Simulation summary

According to DFT (r2SCAN), OsP3O9 [P-1] has a total magnetic moment per atom of 0.00 μB per atom.

At the DFT (r2SCAN) level, Sn-119 Moessbauer spectrometry of In2SnS4 [Cmcm] shows a Sn isomer shift relative to CaSnO3 or SnO2 of 3.88 mm/s, a quadrupole splitting (QS) at the Sn site of -1.20 mm/s, an EFG tensor eigenvalue Vzz for Sn of 14.3 ×10²¹ V/m² and a Sn-site field-gradient asymmetry parameter of 0.21.

At the hybrid DFT (HSE06) level, C10H5ClO3 [P-1] shows a computed direct gap Eg^dir of 3.93 eV and a computed E_gap with SO coupling of 3.86 eV.

At the DFT (r2SCAN) level, Ba3Sr [P-6m2] shows a N(EF) of 0.51 per eV per atom.